DFT results

Sc₂YN₃ (space group P-3m1); SevenNet-0 (machine-learned potential); elastic stiffness constant C44 107.1 GPa; Hill-averaged Poisson ratio 0.268; isotropic aggregate VP 8.219 km s⁻¹; polycrystalline transverse sound velocity 4.628 km s⁻¹; Debye temperature from elastic wave velocities 658.2 K
GaScInN₃ (space group P3m1); SevenNet-l3i5 (machine-learned potential); elastic stiffness constant C44 52.87 GPa; Hill-averaged Poisson ratio 0.377; isotropic aggregate VP 6.224 km s⁻¹; polycrystalline transverse sound velocity 2.769 km s⁻¹; Debye temperature from elastic wave velocities 411.0 K
TaNbCN (space group P3m1); PET-MAD-S 1.6 (machine-learned potential); elastic stiffness constant C44 161.3 GPa; Hill-averaged Poisson ratio 0.240; isotropic aggregate VP 6.575 km s⁻¹; polycrystalline transverse sound velocity 3.847 km s⁻¹; Debye temperature from elastic wave velocities 572.8 K
CdZnS2 (space group R3m); MACE-MPA-0 (machine-learned potential); elastic stiffness constant C44 18.02 GPa; Hill-averaged Poisson ratio 0.333; isotropic aggregate VP 4.444 km s⁻¹; polycrystalline transverse sound velocity 2.223 km s⁻¹; Debye temperature from elastic wave velocities 260.5 K
CdHg₅S₃Te₃ (space group P3m1); PET-OMAD-S (machine-learned potential); elastic stiffness constant C44 11.29 GPa; Hill-averaged Poisson ratio 0.369; isotropic aggregate VP 2.942 km s⁻¹; polycrystalline transverse sound velocity 1.341 km s⁻¹; Debye temperature from elastic wave velocities 145.2 K
CaRuO₂S (space group P4/mmm); MACE-MPA-0 (machine-learned potential); elastic stiffness constant C44 11.58 GPa; Hill-averaged Poisson ratio 0.336
NaAg₃I₄ (space group P-43m); PBEsol; elastic stiffness constant C44 5.01 GPa
Ru₆BSi₂ (space group P-62m); SevenNet-0 (machine-learned potential); elastic stiffness constant C44 56.82 GPa; Hill-averaged Poisson ratio 0.461
TiCuW2 (space group R3m); EAM (force field); elastic stiffness constant C44 41.04 GPa; Hill-averaged Poisson ratio 0.334; isotropic aggregate VP 3.885 km s⁻¹; polycrystalline transverse sound velocity 1.941 km s⁻¹; Debye temperature from elastic wave velocities 254.8 K
Ti₃Mo₃C₄Si₂ (space group P3m1); SevenNet-l3i5 (machine-learned potential); elastic stiffness constant C44 78.13 GPa; Hill-averaged Poisson ratio 0.338; isotropic aggregate VP 7.194 km s⁻¹; polycrystalline transverse sound velocity 3.561 km s⁻¹; Debye temperature from elastic wave velocities 518.6 K
MgCdZnO₃ (space group P3m1); SevenNet-0 (machine-learned potential); elastic stiffness constant C44 45.15 GPa; Hill-averaged Poisson ratio 0.352; isotropic aggregate VP 6.041 km s⁻¹; polycrystalline transverse sound velocity 2.886 km s⁻¹; Debye temperature from elastic wave velocities 432.7 K
TiW₂AlCo₈ (space group P3m1); SevenNet-l3i5 (machine-learned potential); elastic stiffness constant C44 39.67 GPa